With DFT (PBE), we obtain for the Li-Pd-Ga compound LiPdGa6 in P4/mmm an energy of formation of -0.2 eV/atom.

With r2SCAN+rVV10+SOC, we obtain for V6BC3 in Amm2 an energy of formation of -0.6 eV/atom.

With rVV10, we obtain for Cd4SSeTe2 in Pmm2 an energy of formation of -0.4 eV/atom.

With SevenNet-l3i5 (machine-learned potential), we obtain for the magnesium zinc sulfide MgZn3S4 in P3m1 an energy of formation of -1.0 eV/atom.

With DFT (r2SCAN), we obtain for Li2HfTeO6 in R3 an energy of formation of -2.4 eV/atom.

Calculations on the cadmium lead oxide Cd3PbO4 in I4mm with rVV10 yield an energy of formation of -0.9 eV/atom.

Calculations on the lanthanum iron gallium carbide LaFe9Ga4C in I4/mcm with DFT (PBE) yield an energy of formation of -0.2 eV/atom.

With DFT (PBEsol), we obtain for the sodium tantalum niobium oxide Na2TaNbO6 in P4/m an energy of formation of -2.7 eV/atom.

Calculations on the lithium iron titanium oxide LiFeTiO4 in C2 with DFT (PBE) yield an energy of formation of -2.2 eV/atom.

Calculations on Sn3S4Se2 in P3m1 with MACE-MPA-0+D3(BJ) (machine-learned potential) yield an energy of formation of -0.5 eV/atom.

Calculations on the nickel thallium selenide Ni2TlSe2 in I4/mmm with SevenNet-l3i5 (machine-learned potential) yield an energy of formation of -0.3 eV/atom.

With DFT (PBEsol), we obtain for Mg3Si2GeAs6 in P31m an energy of formation of -0.1 eV/atom.

With r2SCAN+rVV10, we obtain for HfTeSe in P3m1 (remark: doubtful: it includes the strain energy of another functional's geometry) an energy of formation of -1.3 eV/atom.

With PBE+D3, we obtain for the indium gallium aluminum oxide InGaAl2O6 in Cm (remark: doubtful: it includes the strain energy of another functional's geometry) an energy of formation of -2.3 eV/atom.

Calculations on Y2ScAlN4 in P4mm with PET-OMAD-S (machine-learned potential) yield an energy of formation of -1.6 eV/atom.

Calculations on the Rh-Ni compound Rh5Ni in P-6m2 with PET-OMat-S (machine-learned potential) yield an energy of formation of 0.1 eV/atom.